Calculated properties

## 3C-SiC, iron replacing silicon, 3C polytype, charge +1, spin 1/2, about D2d symmetry, nucleus: C with 4 Si at 1.89 Å, 4.74 Å from the atom with the most spin, mean of 8 alike
DD-PBE0 on HSE06 geometries results
remark: the ground state is unsure; may be spin-contaminated
isotropic HFCC for ¹³C: -0.95 MHz
dipolar ¹³C hyperfine coupling constant T (A∥ = a_iso + 2T): -0.62 MHz
∫(ρ↑ − ρ↓) dV over the atom's Voronoi cell: -0.007 electrons